When a vacant Ga site at the Ga-core 30° Shockley partial dislocation in gallium phosphide (F-43m) (Burgers vector 1/6⟨112⟩, line along ⟨110⟩, glide plane (111), core structure: glide set, with its core atoms paired along the line, one defect per 15.4 Å of line) is calculated with HSE06 on r2SCAN geometries (remark: not checked against measurements), the most stable charge state (at the core, Fermi level at mid-gap) is -1 e, the most stable charge state (in the bulk, Fermi level at mid-gap) is -2 e, the transition level above the bulk valence band (+3/+1, in the bulk) is 0.37 eV, the transition level above the bulk valence band (+1/-2, in the bulk) is 1.01 eV and the transition level above the bulk valence band (-2/-3, in the bulk) is 1.12 eV.

When interstitial B at the Si core of the basal 90° Shockley partial in SiC (P63mc) (4H polytype, Burgers vector 1/3⟨1-100⟩, line along ⟨11-20⟩, glide plane (0001), core structure: glide set, with the single-period reconstruction, one defect per 12.3 Å of line) is calculated with HSE06 on r2SCAN geometries (remark: not checked against measurements), the most stable charge state (at the core, Fermi level at mid-gap) is 1 e, the most stable charge state (in the bulk, Fermi level at mid-gap) is 1 e, the transition level above the bulk valence band (+1/0, at the core) is 1.59 eV, the transition level above the bulk valence band (0/-1, at the core) is 1.89 eV, the transition level above the bulk valence band (+3/+2, in the bulk) is 1.02 eV and the transition level above the bulk valence band (+2/+1, in the bulk) is 1.48 eV.

We ran HSE06 on r2SCAN geometries on Li on Zn's site at the Zn core of the 30° Shockley partial in ZnS (F-43m) (Burgers vector 1/6⟨112⟩, line along ⟨110⟩, glide plane (111), core structure: glide set, unreconstructed, one defect per 15.2 Å of line) (remark: not checked against measurements) and found that its most stable charge state (at the core, Fermi level at mid-gap) is -1 e and its most stable charge state (in the bulk, Fermi level at mid-gap) is -1 e.

When an extra Sn atom in amorphous Si4O5N2 (Fermi level at mid-gap) is calculated with PBEsol on r2SCAN geometries (remark: not checked against measurements; a learned potential made the glass; no lower charge was tried), the most stable charge state is 0.00 e.

When an extra Ga atom in amorphous Ta2O5 (Fermi level at mid-gap) is calculated with HSE06 on r2SCAN geometries (remark: not checked against measurements; a learned potential made the glass), the most stable charge state is 3 e.

When densified a-SiO2 with one extra Ga atom (Fermi level at mid-gap) is calculated with DFT (r2SCAN) (remark: not checked against measurements; the glass is a bond-switching model), the most stable charge state is 1 e.

When Ir interstitial in a-GeSe2 (Fermi level at mid-gap) is calculated with r2SCAN+rVV10 on r2SCAN geometries (remark: not checked against measurements; a learned potential made the glass; the guest binds to a flaw of the glass in some cells), the most stable charge state is 0.00 e.

We ran DFT (r2SCAN) on Ag interstitial in a-TiO2 (Fermi level at mid-gap) (remark: not checked against measurements; a learned potential made the glass) and found that its most stable charge state is 1 e.

We ran PBEsol on r2SCAN geometries on densified a-SiO2 with one extra In atom (Fermi level at mid-gap) (remark: not checked against measurements; the glass is a bond-switching model) and found that its most stable charge state is 1 e.

When one Be interstitial in carbon-doped oxide (SiCOH) with one in four bridges being CH2 (Fermi level at mid-gap) is calculated with r2SCAN+rVV10 on r2SCAN geometries (remark: not checked against measurements; the glass is a bond-switching model; no lower charge was tried), the most stable charge state is 0.00 e.

When S on Si's site at the 30° Shockley partial in Si (Fd-3m) (Burgers vector 1/6⟨112⟩, line along ⟨110⟩, glide plane (111), core structure: glide set, with its core atoms paired along the line, one defect per 15.4 Å of line) is calculated with HSE06 on r2SCAN geometries (remark: not checked against measurements), the most stable charge state (at the core, Fermi level at mid-gap) is 0.00 e, the most stable charge state (in the bulk, Fermi level at mid-gap) is 1 e, the transition level above the bulk valence band (+2/+1, in the bulk) is 0.55 eV and the transition level above the bulk valence band (+1/0, in the bulk) is 0.92 eV.

When Co interstitial in a-La2O3 (Fermi level at mid-gap) is calculated with DD-PBE0 on r2SCAN geometries (remark: not checked against measurements; a learned potential made the glass), the most stable charge state is 2 e.

When Ga interstitial in a-Ga2O3 (Fermi level at mid-gap) is calculated with PBEsol on r2SCAN geometries (remark: not checked against measurements; a learned potential made the glass), the most stable charge state is 3 e.

When an extra Sb atom in amorphous SiBCN with 8% H (Fermi level at mid-gap) is calculated with DD-PBE0 on r2SCAN geometries (remark: not checked against measurements; the glass is a bond-switching model; the guest binds to a flaw of the glass in some cells; an electronic state is unsure), the most stable charge state is 0.00 e.

We ran DFT (r2SCAN) on an extra Y atom in OSG (SiCOH) with a CH3:Si ratio of 1:3 (Fermi level at mid-gap) (remark: not checked against measurements; the glass is a bond-switching model; a higher charge may be more stable) and found that its most stable charge state is 1 e.

We ran HSE06 on r2SCAN geometries on the Zn vacancy at the Se-core 30° Shockley partial in zinc selenide (F-43m) (Burgers vector 1/6⟨112⟩, line along ⟨110⟩, glide plane (111), lowest core structure found, one defect per 16.0 Å of line) (remark: not checked against measurements) and found that its most stable charge state (at the core, Fermi level at mid-gap) is 0.00 e, its most stable charge state (in the bulk, Fermi level at mid-gap) is -2 e, its transition level above the bulk valence band (0/-2, at the core) is 1.85 eV, its transition level above the bulk valence band (+1/0, in the bulk) is 0.02 eV, its transition level above the bulk valence band (0/-1, in the bulk) is 0.30 eV and its transition level above the bulk valence band (-1/-2, in the bulk) is 0.59 eV.

We ran HSE06 on r2SCAN geometries on an extra Ti atom in amorphous SiOₓ with x = 1.5 (Fermi level at mid-gap) (remark: not checked against measurements; the glass is a bond-switching model; charge or spin leaves the guest in some cells) and found that its most stable charge state is 1 e.

When Co interstitial in a-ZnSnO3 (Fermi level at mid-gap) is calculated with HSE06 on r2SCAN geometries (remark: not checked against measurements; a learned potential made the glass; charge or spin leaves the guest in some cells; an electronic state is unsure; this method may prefer other sites), the most stable charge state is 2 e.

We ran HSE06 on r2SCAN geometries on W interstitial in a-Zr2Al2O7 (Fermi level at mid-gap) (remark: not checked against measurements; a learned potential made the glass) and found that its most stable charge state is 5 e.

When Al-site C at a c-type TSD in aluminum nitride (P63mc) (Burgers vector [0001], line along [0001], lowest core structure found, one defect per 10.0 Å of line) is calculated with HSE06 on r2SCAN geometries (remark: not checked against measurements), the most stable charge state (at the core, Fermi level at mid-gap) is 1 e, the most stable charge state (in the bulk, Fermi level at mid-gap) is 1 e, the transition level above the bulk valence band (+1/-1, at the core) is 3.32 eV, the transition level above the bulk valence band (+1/0, in the bulk) is 3.95 eV and the transition level above the bulk valence band (0/-1, in the bulk) is 3.99 eV.

We ran r2SCAN+rVV10 on r2SCAN geometries on Ag interstitial in a-Si4O5N2 (Fermi level at mid-gap) (remark: not checked against measurements; a learned potential made the glass; charge or spin leaves the guest in some cells) and found that its most stable charge state is 0.00 e.

We ran DD-PBE0 on r2SCAN geometries on Y interstitial in a-LaAlO3 (Fermi level at mid-gap) (remark: not checked against measurements; a learned potential made the glass) and found that its most stable charge state is 3 e.

We ran HSE06 on r2SCAN geometries on Rh interstitial in a-Si4O5N2 (Fermi level at mid-gap) (remark: not checked against measurements; a learned potential made the glass; no lower charge was tried) and found that its most stable charge state is 0.00 e.

We ran DD-PBE0 on r2SCAN geometries on the Y interstitial defect in hydrogenated a-C with 36 at.% H (Fermi level at mid-gap) (remark: not checked against measurements; the glass is a bond-switching model; the cell was lower at charge 0, which isn't counted; an electronic state is unsure) and found that its most stable charge state is 1 e.

When Ag on an interstitial site at the Te core of the interstitial-type Frank partial dislocation in cadmium telluride (F-43m) (Burgers vector 1/3⟨111⟩, line along ⟨110⟩, fault plane (111), lowest core structure found, one defect per 18.5 Å of line) is calculated with HSE06 on r2SCAN geometries (remark: not checked against measurements), the most stable charge state (at the core, Fermi level at mid-gap) is 1 e and the most stable charge state (in the bulk, Fermi level at mid-gap) is 1 e.

When C on As's site at the As core of the 30° Shockley partial in AlAs (F-43m) (Burgers vector 1/6⟨112⟩, line along ⟨110⟩, glide plane (111), core structure: glide set, with its core atoms paired along the line, one defect per 16.1 Å of line) is calculated with HSE06 on r2SCAN geometries (remark: not checked against measurements), the most stable charge state (at the core, Fermi level at mid-gap) is -1 e and the most stable charge state (in the bulk, Fermi level at mid-gap) is -1 e.

When Cu_Ga at the As core of the vacancy-type Frank partial in gallium arsenide (F-43m) (Burgers vector 1/3⟨111⟩, line along ⟨110⟩, fault plane (111), lowest core structure found, one defect per 16.0 Å of line) is calculated with HSE06 on r2SCAN geometries (remark: not checked against measurements), the most stable charge state (at the core, Fermi level at mid-gap) is 0.00 e, the most stable charge state (in the bulk, Fermi level at mid-gap) is -2 e, the transition level above the bulk valence band (0/-2, at the core) is 0.86 eV, the transition level above the bulk valence band (0/-1, in the bulk) is 0.12 eV and the transition level above the bulk valence band (-1/-2, in the bulk) is 0.49 eV.

When an extra Ir atom in amorphous GeS2 (Fermi level at mid-gap) is calculated with PBEsol on r2SCAN geometries (remark: not checked against measurements; a learned potential made the glass; no lower charge was tried; the guest binds to a flaw of the glass in some cells), the most stable charge state is -1 e.

When an additional Sb atom dissolved in a-SiC:H (42% H) (Fermi level at mid-gap) is calculated with PBEsol on r2SCAN geometries (remark: not checked against measurements; the glass is a bond-switching model), the most stable charge state is 0.00 e.

We ran DFT (r2SCAN) on Ge interstitial in a-Ta2O5 (Fermi level at mid-gap) (remark: not checked against measurements; a learned potential made the glass) and found that its most stable charge state is 4 e.

When Hf interstitial in a-Si3N4 (Fermi level at mid-gap) is calculated with DD-PBE0 on r2SCAN geometries (remark: not checked against measurements; a learned potential made the glass; no lower charge was tried; the guest binds to a flaw of the glass in some cells), the most stable charge state is 0.00 e.

We ran PBEsol on r2SCAN geometries on Ru interstitial in a-Y2O3 (Fermi level at mid-gap) (remark: not checked against measurements; a learned potential made the glass) and found that its most stable charge state is 2 e.